First-principles data

We ran r²SCAN with semicore states on an In atom (bonded to 5 O at 2.10 to 2.14 Å) in low-density a-InGaZnO4 model with ρ = 4.75 g·cm⁻³ (quenched sample no. 2, free of defects) (remark: such values missed their lab check, which had only other elements; a learned potential made the glass) and found that its QCC C_Q for In-115 is 192 MHz.